- ordered CdSe0.2Te0.8 (I-4m2, #119), substitutional Bi impurity at the Te site (site 2 of 2), 1 in 12: GGA-PBEsol (remark: doubtful: it relaxed to a cell whose proportions differ from the given one's by over 8%) substitutional energy 1.93 eV